First-principles data

When Zn2AgSr8 [C2/m] is calculated with DFT (r2SCAN), the average atomic basin volume of strontium from Bader analysis is 31.3 Å^3, the average atomic basin volume of silver from Bader analysis is 67.5 Å^3 and the average atomic basin volume of zinc from Bader analysis is 62.8 Å^3. When ordered Hf0.25Zr0.75S2 [R-3m] is calculated with r²SCAN+rVV10, the average atomic basin volume of hafnium from Bader analysis is 12.1 Å^3, the average atomic basin volume of zirconium from Bader analysis is 12.2 Å^3 and the average atomic basin volume of sulfur from Bader analysis is 28.9 Å^3. When PdRhCa2 [P4/mmm] is calculated with DFT (r2SCAN), the average atomic basin volume of calcium from Bader analysis is 12.9 Å^3, the average atomic basin volume of rhodium from Bader analysis is 28.3 Å^3 and the average atomic basin volume of palladium from Bader analysis is 27.4 Å^3. When AlMgFrF6 [Imma] is calculated with DFT (r2SCAN), the average atomic basin volume of francium from Bader analysis is 37.8 Å^3, the average atomic basin volume of magnesium from Bader analysis is 4.5 Å^3, the average atomic basin volume of aluminum from Bader analysis is 3.0 Å^3 and the average atomic basin volume of fluorine from Bader analysis is 13.9 Å^3. We ran DFT (r2SCAN) on Zn6AuRh5 [Immm] and found that its average atomic basin volume of rhodium from Bader analysis is 16.3 Å^3, its average atomic basin volume of gold from Bader analysis is 18.3 Å^3 and its average atomic basin volume of zinc from Bader analysis is 10.5 Å^3. We ran r²SCAN+rVV10 on Rb3KU2Te6 [C2/m] and found that its average atomic basin volume of rubidium from Bader analysis is 30.7 Å^3, its average atomic basin volume of potassium from Bader analysis is 21.8 Å^3, its average atomic basin volume of uranium from Bader analysis is 23.6 Å^3 and its average atomic basin volume of tellurium from Bader analysis is 52.6 Å^3. We ran DFT (r2SCAN) on rhombohedral pyrochlore Zn2La3Sb3O14 and found that its average atomic basin volume of lanthanum from Bader analysis is 17.8 Å^3, its average atomic basin volume of zinc from Bader analysis is 10.1 Å^3, its average atomic basin volume of antimony from Bader analysis is 9.0 Å^3 and its average atomic basin volume of oxygen from Bader analysis is 13.4 Å^3. We ran DFT (r2SCAN) on Sr2ZnIn [P4/mmm] and found that its average atomic basin volume of strontium from Bader analysis is 22.1 Å^3, its average atomic basin volume of zinc from Bader analysis is 37.0 Å^3 and its average atomic basin volume of indium from Bader analysis is 45.6 Å^3. We ran DFT (r2SCAN) on LaCu2GaAl [I-4m2] and found that its average atomic basin volume of lanthanum from Bader analysis is 21.9 Å^3, its average atomic basin volume of copper from Bader analysis is 19.8 Å^3, its average atomic basin volume of gallium from Bader analysis is 18.5 Å^3 and its average atomic basin volume of aluminum from Bader analysis is 12.2 Å^3. When PtBaGeO6 [P312] is calculated with DFT (r2SCAN), the average atomic basin volume of barium from Bader analysis is 26.0 Å^3, the average atomic basin volume of platinum from Bader analysis is 11.6 Å^3, the average atomic basin volume of germanium from Bader analysis is 6.2 Å^3 and the average atomic basin volume of oxygen from Bader analysis is 14.6 Å^3. When Sn2GaCa [I4/mmm] is calculated with DFT (r2SCAN), the average atomic basin volume of calcium from Bader analysis is 14.1 Å^3, the average atomic basin volume of gallium from Bader analysis is 24.5 Å^3 and the average atomic basin volume of tin from Bader analysis is 30.0 Å^3. When PuLi2PN [I4/mcm] is calculated with DFT (r2SCAN), the average atomic basin volume of lithium from Bader analysis is 3.4 Å^3, the average atomic basin volume of plutonium from Bader analysis is 19.1 Å^3, the average atomic basin volume of phosphorus from Bader analysis is 31.2 Å^3 and the average atomic basin volume of nitrogen from Bader analysis is 17.4 Å^3. When Cr4Bi3YO12 [Pm] is calculated with r²SCAN+U, the average atomic basin volume of yttrium from Bader analysis is 12.2 Å^3, the average atomic basin volume of bismuth from Bader analysis is 16.1 Å^3, the average atomic basin volume of chromium from Bader analysis is 7.5 Å^3 and the average atomic basin volume of oxygen from Bader analysis is 11.6 Å^3. When Al9Pd3Sc2 [C2/c] is calculated with DFT (r2SCAN), the average atomic basin volume of scandium from Bader analysis is 12.3 Å^3, the average atomic basin volume of palladium from Bader analysis is 32.3 Å^3 and the average atomic basin volume of aluminum from Bader analysis is 11.7 Å^3. We ran DFT (r2SCAN) on Sc8As3PS4 [R-3m] and found that its average atomic basin volume of scandium from Bader analysis is 10.8 Å^3, its average atomic basin volume of arsenic from Bader analysis is 28.5 Å^3, its average atomic basin volume of phosphorus from Bader analysis is 27.2 Å^3 and its average atomic basin volume of sulfur from Bader analysis is 25.8 Å^3. We ran DFT (r2SCAN) on Al2SiS [I-42d] and found that its average atomic basin volume of aluminum from Bader analysis is 7.8 Å^3, its average atomic basin volume of silicon from Bader analysis is 39.0 Å^3 and its average atomic basin volume of sulfur from Bader analysis is 32.0 Å^3.